First-principles data

When an O substitutional on N in Ba₃FeN₃ (P6₃/m) (on 1 of 12 sublattice sites) is calculated with BLYP, the density of states within about 0.4 eV of the Fermi level is 0.370 states/eV per atom, the spin polarisation near the Fermi level is 3.35 %, the net spin moment of the cell is 0.699 μB and the largest spin moment on one atom is 1.454 μB.
We ran PBEsol on the (11-20) face of PtPd₃ (P-6m2) (8.2 Å thick film) and found that its work function is 5.07 eV.